Computed values

α-cristobalite SiO2(101) surface with a single-silanol density of 4.9 nm⁻², reaction Co(CO)3(NO) → Co(CO)2(NO)* + CO (neutral ligand's displacement), 1.63 nm² cell / r²SCAN+rVV10 / zero-point correction to the activation barrier (from the adsorbed state) -0.07 eV / zero-point correction to the transition-state energy (relative to the separated reactants) -0.05 eV / zero-point correction to the adsorption energy before reaction 0.02 eV / zero-point correction to the reaction energy (from the separated reactants to the separated products) -0.06 eV